DFT results

Task: estimate the DFT-PBEsol result for tetragonal AgLiCl2 (P-4m2) (remark: without LO-TO splitting).
Answer: highest phonon wavenumber at q = 0 (without LO–TO splitting) 322 cm-1

Task: estimate the DFT-PBEsol result for orthorhombic Ca2NaKI2Br4 (Amm2).
Answer: minimum optical phonon frequency ω_min at the Γ point (imaginary modes negative) 32.46 cm-1, average ε∞ 3.405 and n_avg (long-wavelength limit, mean over directions) 1.845